DFT results

With r2SCAN, we obtain for N₂ScTi (Fd3̄m) (spin-orbit: if heavy) a lowest principal value of ρe-ph at 300 K from r2SCAN with any correction for spin-orbit interaction of 18.44 uOhm cm, a ρ_max/ρ_min over directions (r2SCAN, SOC-corrected where applicable) of 1.00, a phonon contribution to the resistivity at 77 K from Ziman's formula with the r2SCAN functional and any spin-orbit coupling (SOC) correction of 0.89 uOhm cm, a phonon-limited TCR at 300 K of 0.490 % per K, a Drude momentum relaxation time of electrons at 300 K in r2SCAN, with any spin-orbit coupling correction included of 10.7 fs and an unscreened free-carrier plasma energy (r2SCAN meta-GGA, any SOC correction included) of 4.99 eV.
With r2SCAN, we obtain for BSc₂Se (P6₃/mmc) (spin-orbit: if heavy) a lowest principal value of ρe-ph at 300 K from r2SCAN with any correction for spin-orbit interaction of 42.36 uOhm cm, a ρ_max/ρ_min over directions (r2SCAN, SOC-corrected where applicable) of 6.53, a phonon contribution to the resistivity at 77 K from Ziman's formula with the r2SCAN functional and any spin-orbit coupling (SOC) correction of 5.51 uOhm cm, a temperature coefficient of the phonon-limited resistivity at 300 K (r2SCAN, with any spin-orbit correction) of 0.415 % per K, a Drude momentum relaxation time of electrons at 300 K in r2SCAN, with any spin-orbit coupling correction included of 6.8 fs and an unscreened free-carrier plasma energy (r2SCAN meta-GGA, any SOC correction included) of 3.50 eV.
Calculations on ScZrPd6 (I4mm) with r2SCAN yield a lowest principal value of ρe-ph at 300 K from r2SCAN with any correction for spin-orbit interaction of 12.66 uOhm cm.
Calculations on Y3RhO (Pnma) (spin-orbit: if heavy) with r2SCAN yield a lowest principal value of ρe-ph at 300 K from r2SCAN with any correction for spin-orbit interaction of 199.89 uOhm cm, a ρ_max/ρ_min over directions (r2SCAN, SOC-corrected where applicable) of 1.23, a phonon contribution to the resistivity at 77 K from Ziman's formula with the r2SCAN functional and any spin-orbit coupling (SOC) correction of 41.28 uOhm cm, a temperature coefficient of the phonon-limited resistivity at 300 K (r2SCAN, with any spin-orbit correction) of 0.351 % per K, a Drude momentum relaxation time of electrons at 300 K in r2SCAN, with any spin-orbit coupling correction included of 5.5 fs and an unscreened free-carrier plasma energy (r2SCAN meta-GGA, any SOC correction included) of 2.05 eV.